{"compound": "densified amorphous SiO2", "system": "one N2 molecule, at one cell's bottleneck, in a ring of 7 Si and 7 O atoms, centred 1.93 Å from the nearest atom of the undisturbed glass, closest contact N to O 2.45 Å", "method": "rev-vdW-DF2 on r2SCAN+rVV10 geometries", "remark": "not checked against measurements; the glass is a bond-switching model", "barrier to permeation (highest point of the easiest path through the glass, relative to the free gas) [eV]": 2.15, "barrier to diffusion (highest point of the easiest path through the glass, relative to the lowest site) [eV]": 2.09}
{"compound": "organosilicate glass (SiCOH) with two methyl groups to three Si (modelled as Si27C18O45H54)", "system": "one Kr atom, at one cell's bottleneck, centred 1.54 Å from the nearest atom of the undisturbed glass, closest contact Kr to H 2.74 Å", "method": "PBE0-D3(BJ) on r2SCAN+rVV10 geometries", "remark": "not checked against measurements; the glass is a bond-switching model", "barrier to permeation (highest point of the easiest path through the glass, relative to the free gas) [eV]": 0.71, "barrier to diffusion (highest point of the easiest path through the glass, relative to the lowest site) [eV]": 0.84}